Simulation summary

Sr3CaRh2Ag2N2 [Fmmm] by DFT-HSE06 -> transverse speed of sound in a polycrystal 2.501 km/s, elastic Debye temperature 297.5 K
tetragonal Ba2BrInO3 (100) surface [P4/nmm], thickness t = 10.6 Å by DFT (LDA) -> electron affinity 3.57 eV
monoclinic CuGa3In [P21/m] by DFT-HSE06 -> density of states within about 0.2 eV of the Fermi level 0.275 states/eV per atom
monoclinic Ge11Si3Sn2 [Pm] by DFT-PBEsol -> formation energy 0.05 eV/atom